Calculated properties

* interstitial H near the interface of amorphous HfO2 on amorphous InGa3Zn2O8, 3.8 Å into the amorphous HfO2 from interface 2, bonded to 1 O at charge +1, bonded to 3 Hf at charge -1: HSE06 (remark: one site in one model; shallow levels aren't counted) charge state stable throughout the band gap of amorphous InGa₃Zn₂O₈ 1 e